Simulation summary

Task: estimate the DFT-PBEsol result for rhombohedral ordered Mg0.5Zn0.5SnO3 (R3, rhombohedral) (external pressure of 2 GPa).
Answer: conduction-band effective mass 0.24 m₀

Q: What does PBE+D3(BJ) give for trigonal ReSSe (P-3m1, trigonal)?
A: The V/N is 17.8 Å^3/atom.